First-principles data

When a zinc-blende SiC(110) slab (7.8 Å layer with hydrogen surface passivation) is calculated with PBE, the surface energy relative to the bulk and H2 molecules is -0.081 J/m².